DFT results

Tl3BiO3 [P21/m]; HSE06; theoretical monolayer energy gap: 1.99 eV
TaScS₄ [C2/m]; r2SCAN+rVV10; theoretical monolayer energy gap: 0.41 eV; theoretical monolayer bandgap with SOC: 0.40 eV